{"formula": "SiGe", "sg": "Pmna", "case": "(001) biaxial strain, ε = -2%", "xc": "GW (G0W0@PBE)", "computed direct gap Eg,dir [eV]": 1.078}
{"formula": "cubic CsPbBr3", "sg": "Pm-3m", "case": "+5.4% shear strain between [110] and [001]", "xc": "HSE06@PBE", "computed direct gap Eg,dir [eV]": 1.860}
{"formula": "zinc blende AlP", "xc": "PBE0", "computed electronic band gap [eV]": 3.11, "measured": "band gap 2.42 eV (cubic)"}
{"formula": "MnFe₂CoNi₈", "sg": "Pmm2", "case": "(010)-plane biaxial strain: +1.6%, cell clamped out of plane", "xc": "PET-OMat-S (machine-learned potential)", "elastic strain energy [meV atom⁻¹]": 6.710, "average of the two in-plane principal stresses (tension taken as positive) [GPa]": 5.879}
{"formula": "Sb", "sg": "P4/mmm", "xc": "r2SCAN+D3(BJ)", "electronic DOS in a window of about ±0.4 eV centered on the Fermi energy [states/eV per atom]": 0.479}
{"formula": "Pt₆GeSb", "sg": "I4mm", "xc": "PET-OMAD-S (machine-learned potential)", "formation energy [eV/atom]": -0.21}
{"formula": "HfSnO₄", "sg": "Cmmm", "xc": "MS2", "volume [Å³/atom]": 12.3}
{"formula": "BaPbSn2O6", "sg": "I-42m", "xc": "MACE-MPA-0 (machine-learned potential)", "remark": "without LO-TO splitting", "highest optical phonon frequency at Γ [cm⁻¹]": 650}
{"formula": "ZrTiO₄", "sg": "P2₁", "xc": "LDA", "formation energy [eV/atom]": -3.80, "measured": "ZrTiO4 (Pbcn): formation enthalpy -2024.1 kJ/mol (298 K)"}
{"formula": "WMo3S7Se", "sg": "P3m1", "case": "+2% biaxial strain in the (0001) plane", "xc": "vdW-DF-C09", "remark": "doubtful: the gap is so narrow that the bands may be inverted", "average electron effective mass [m₀]": 0.61}
{"formula": "Si-XII", "xc": "PBE", "remark": "doubtful", "VRH shear modulus G [GPa]": 63.19, "Young's modulus (Voigt–Reuss–Hill average) [GPa]": 150.0, "isotropic Poisson ratio (VRH)": 0.187, "empirically estimated Vickers hardness [GPa]": 9.542, "longitudinal wave velocity of the polycrystalline aggregate [km/s]": 8.023, "transverse sound velocity vt of the polycrystalline aggregate [km/s]": 4.978, "measured": "Si (Fd-3m): shear modulus 65 GPa (single crystal, approximate), longitudinal speed of sound 9 km/s (293 K), transverse speed of sound 5.35 km/s (298 K, isotropic average from elastic moduli); Si (diamond, Fd-3m): Knoop hardness 1150 kgf/mm² (300 K); Si (phase not stated): Young's modulus 160 GPa (polycrystal, microscale structure), Poisson's ratio 0.22 (isotropic average)"}
{"formula": "HgBr", "sg": "I4/mmm", "case": "uniaxial [100] strain of +0.8%", "xc": "rev-vdW-DF2", "average electron effective mass [m₀]": 0.32}
{"formula": "Pd₂NiAg₂Cu₇", "sg": "Pmm2", "xc": "LDA", "electronic DOS in a window of about ±0.4 eV centered on the Fermi energy [states/eV per atom]": 0.431}
{"formula": "YLuAl₂O₆", "sg": "Pmma", "xc": "PBE", "mass density [g/cm3]": 6.705, "mean nearest-neighbor separation [Å]": 1.965, "cell parameter a [Å]": 7.490, "b-axis lattice constant [Å]": 5.225, "c-axis length [Å]": 5.237, "⟨dNN⟩ (Y site, 5-fold coordination) [Å]": 2.300}
{"formula": "MgSn₂O₃", "case": "two-dimensional structure, uniaxially strained by +2% along a shortest lattice vector", "xc": "HSE06@PBE", "computed direct gap Eg,dir [eV]": 3.229}
{"formula": "MnCo", "sg": "P6̄m2", "case": "+3% [0001] uniaxial strain, lateral dimensions fixed", "xc": "MEAM (force field)", "elastic strain energy [meV atom⁻¹]": 8.075, "uniaxial stress σ (positive in tension) [GPa]": 7.255}
{"formula": "MnGeN2", "sg": "P3m1", "case": "+1% biaxial strain in the (0001) plane", "xc": "PBE", "remark": "not the ground state", "Fermi-surface average of vF [10⁵ m/s]": 2.540, "highest spin moment of any atom [μ_B]": 2.684, "average of the two in-plane principal stresses (tension taken as positive) [GPa]": 0.248, "measured": "unstrained MnGeN2 (phase not stated): ordered moment 4.8 μB (for Mn, 4.2 K)"}
{"formula": "CdBrI", "sg": "P-4m2", "xc": "PBE+D3(BJ)", "remark": "doubtful", "mean nearest-neighbor separation [Å]": 2.725, "c-axis length [Å]": 11.94}
{"formula": "Cd₄S₂SeTe", "sg": "P3m1", "xc": "MACE-MPA-0 (machine-learned potential)", "formation energy [eV/atom]": -0.58}
{"formula": "YPtBi", "sg": "F4̄3m", "xc": "r²SCAN", "VRH shear modulus G [GPa]": 45.78, "Young's modulus (Voigt–Reuss–Hill average) [GPa]": 118.6, "c11 [GPa]": 157.4, "c12 [GPa]": 66.29, "c44 [GPa]": 45.92, "isotropic Poisson ratio (VRH)": 0.295}
{"formula": "SrAl₂TiO₆", "sg": "R32", "xc": "r²SCAN", "average electron effective mass [m₀]": 1.51}
{"formula": "Y₂CoAl₈", "sg": "P4/mmm", "xc": "SevenNet-0 (machine-learned potential)", "c44 [GPa]": 31.36, "isotropic Poisson ratio (VRH)": 0.319, "longitudinal wave velocity of the polycrystalline aggregate [km/s]": 5.673, "transverse sound velocity vt of the polycrystalline aggregate [km/s]": 2.927, "Debye temperature ΘD from the average sound velocity [K]": 372.3}
{"formula": "Hf7NbC4", "sg": "R3m", "xc": "PBEsol", "computed electronic band gap [eV]": 0.00}
{"formula": "InP", "case": "(001)-plane biaxial strain: +2%, cell clamped out of plane", "xc": "SCAN", "directionally averaged hole effective mass (harmonic mean) [m₀]": 0.094, "measured": "unstrained InP (F-43m): hole mass 0.64 m_e (density-of-states)"}
{"formula": "CaCr₃Ni₄O₁₂", "sg": "Im3̄", "xc": "PBE+U", "highest spin moment of any atom [μ_B]": 2.920}
{"formula": "Sr2TiNbO6", "sg": "P4/mmm", "case": "-3% biaxial strain in the (001) plane", "xc": "PBE", "strain perpendicular to the (001) plane [%]": 1.881}
{"formula": "WTi₃Si₄", "sg": "Pmm2", "case": "(010) biaxial strain, ε = -1%", "xc": "PET-OMAD-S (machine-learned potential)", "volume [Å³/atom]": 14.2}
{"formula": "InNi₂BiSb₂", "sg": "R3m", "xc": "PET-OMat-S (machine-learned potential)", "remark": "without LO-TO splitting", "highest optical phonon frequency at Γ [cm⁻¹]": 172}
{"formula": "IrCuAl₂", "sg": "P4/mmm", "xc": "PBE", "mass density [g/cm3]": 9.476, "mean nearest-neighbor separation [Å]": 2.596, "cell parameter a [Å]": 2.994, "c-axis length [Å]": 6.055, "⟨dNN⟩ (Ir site, 8-fold coordination) [Å]": 2.615}
{"formula": "FeIn₂S₄", "sg": "Fd3̄m", "case": "uniaxial [001] strain of +1.2%", "xc": "HSE06", "highest spin moment of any atom [μ_B]": 3.362}
{"formula": "CoAl3", "sg": "P4/mmm", "case": "+1.6% biaxial strain in the (001) plane", "xc": "r²SCAN", "electronic DOS in a window of about ±0.2 eV centered on the Fermi energy [states/eV per atom]": 0.439, "Fermi-surface average of vF [10⁵ m/s]": 5.810, "elastic strain energy [meV atom⁻¹]": 4.999, "average of the two in-plane principal stresses (tension taken as positive) [GPa]": 3.558}
{"formula": "HfTi₃O₈", "sg": "Cmmm", "case": "(010) biaxial strain, ε = +0.75%", "xc": "PBE", "remark": "doubtful", "average electron effective mass [m₀]": 1.08}